Computed values

Q: What does r2SCAN+SOC give for the point defect Sr_i (q = 0) in PdYCa2Sr (space group P4/mmm, #123) (30-atom cell, from the pure elements) (remark: doubtful: it includes the strain energy of another functional's geometry)?
A: The formation energy E_f is 0.71 eV.

Task: estimate the r2SCAN result for beta-MoGe2 (space group I4/mmm).
Answer: unit-cell edge length a 3.319 Å and c-axis lattice parameter 8.194 Å
In the lab, it shows a = 3.313, c = 8.195 Å (β, X-ray diffraction).

Task: estimate the PBEsol result for Ba3Mg4Zn2Sb6 (space group P31m).
Answer: calculated energy gap 0.61 eV

Q: What does PBEsol give for the point defect La_Zn (q = 0) (8-fold site) in Zn6Au3La2 (space group P31m, #157) (33-atom cell)?
A: The near-Fermi-level density of states (DOS, window half-width ≈ 0.4 eV) is 0.551 states/eV per atom.

Q: What does PBEsol give for the (0 1 0) surface plane of CrSrBaO4 (space group P21/m, #11) (11.5 Å film)?
A: The CBM depth below vacuum is 2.54 eV.

Q: What does r2SCAN give for the (010) surface of Y2RhSn (space group P21/m) (5.8 Å film)?
A: The surface formation energy is 1.24 J/m^2.

Q: What does WC give for the point defect Va_W (q = 0) in WRb2ClBr5 (space group I4mm, #107) (36-atom cell) (remark: doubtful: a missing or small moment may come from starting with too little spin, or none)?
A: The near-Fermi-level density of states (DOS, window half-width ≈ 0.4 eV) is 0.650 states/eV per atom.

Task: estimate the r2SCAN+D3(BJ) result for the point defect S_Ta (q = 0) (site 1 of 2) in VMoTa2S8 (space group Pmm2, #25) (24-atom cell, from the pure elements).
Answer: formation energy E_f 6.06 eV

Task: estimate the TM result for the point defect Va_Zr (q = 0) (4-fold site) in NbZr2LaO8 (space group C2, #5) (24-atom cell).
Answer: total magnetic moment per cell 4 Bohr magnetons and maximum spin magnetic moment on a single atom 0.546 Bohr magnetons

Q: What does HISS give for the (1 0 0) surface plane of Cu8Au2Si (space group C2/m, #12) (12.7 Å film)?
A: The WF is 4.52 eV.

Q: What does r2SCAN give for LaAl2C2 (space group P-3m1)?
A: The ΔH_f is -0.42 eV atom⁻¹.

Task: estimate the optB88-vdW result for the (11-20) surface plane of HfMgAs2 (space group R3m, #160) (9.5 Å film).
Answer: WF 4.73 eV